DFT results

Q: What does HSE give for In incorporated on the Zn sublattice (In_{Zn}) in BaAuZn2Si [I4mm, No. 107] (1 of 10 replaced)?
A: The energy of substitution is -0.09 eV.

Q: What does r²SCAN give for Tl incorporated on the Cd sublattice (Tl_{Cd}) (site 3 of 5) in Cd5ZnS5Te [P3m1, No. 156] (1 of 20 replaced)?
A: The energy of substitution is 1.70 eV.

Q: What does r²SCAN+rVV10 give for Pb incorporated on the Ni sublattice (Pb_{Ni}) in ilmenite NiTiO3 [R-3, No. 148] (1 of 8 replaced) (remark: not the ground state; doubtful: it includes the strain energy of another functional's geometry)?
A: The energy of substitution is 1.71 eV.

Q: What does PET-OMat-S (machine-learned potential) give for Te incorporated on the S sublattice (Te_{S}) in ordered AgAlS0.5Se1.5 [C2, No. 5] (1 of 4 replaced)?
A: The energy of substitution is 0.97 eV.

Task: estimate the r²SCAN result for Pd incorporated on the Ir sublattice (Pd_{Ir}) in IrCoNi2Al4 [R-3m, No. 166] (1 of 4 replaced).
Answer: energy of substitution 0.42 eV

Q: What does r²SCAN+rVV10 give for Li incorporated on the Cu sublattice (Li_{Cu}) (site 1 of 4) in PdAu2Cu4Sn5 [P3m1, No. 156] (1 of 12 replaced) (remark: doubtful: it includes the strain energy of another functional's geometry)?
A: The energy of substitution is -0.34 eV.

Task: estimate the GGA-PBEsol result for Cd incorporated on the Ti sublattice (Cd_{Ti}) in LN-type ZnTiO3 (1 of 8 replaced).
Answer: energy of substitution 9.45 eV

Task: estimate the GGA-PBEsol result for S substituting for O (4-fold site) in K2Al2O3F2 [C2/m] (1 in 12).
Answer: energy of substitution 3.06 eV

Q: What does BEEF-vdW give for In incorporated on the Al sublattice (In_{Al}) (site 1 of 7) in GaAl7N7As [Pm, No. 6] (1 of 14 replaced)?
A: The energy of substitution is 2.78 eV.

Q: What does r²SCAN give for K incorporated on the Ba sublattice (K_{Ba}) (12-fold site) in Ba8Sr6Ir [R-3, No. 148] (1 of 16 replaced)?
A: The energy of substitution is 0.23 eV.

Task: estimate the HSE result for As incorporated on the P sublattice (As_{P}) in BaHfP2O8 [C2/m, No. 12] (1 of 6 replaced).
Answer: energy of substitution 4.12 eV

Q: What does LDA give for Nb incorporated on the Si sublattice (Nb_{Si}) in A15 Cr3Si (1 of 8 replaced) (remark: doubtful: it includes the strain energy of another functional's geometry)?
A: The energy of substitution is 3.45 eV.

Q: What does LDA give for Ru incorporated on the In sublattice (Ru_{In}) (site 5 of 6) in ordered In0.75Al0.25P0.625Sb0.375 [Pm, No. 6] (1 of 12 replaced) (remark: doubtful: it includes the strain energy of another functional's geometry)?
A: The energy of substitution is 1.48 eV.

Task: estimate the r²SCAN+rVV10+SOC result for Si substituting for As in ScPd5As [P4/mmm] (1 in 4).
Answer: energy of substitution -0.80 eV

Task: estimate the r²SCAN result for Mo incorporated on the Ti sublattice (Mo_{Ti}) in TiMn2Pt [P4/mmm, No. 123] (1 of 8 replaced).
Answer: energy of substitution 1.66 eV

Q: What does SOGGA give for Se incorporated on the As sublattice (Se_{As}) (next to 1 Al and 3 Ga) in InGaAlAs3 [P3m1, No. 156] (1 of 12 replaced)?
A: The energy of substitution is 0.14 eV.